compound, symmetry, system, functional, volume [Å³/atom]
CuAu-ordered InGaSb2, P-4m2, -1% biaxial strain in the (001) plane, LDA, 30.4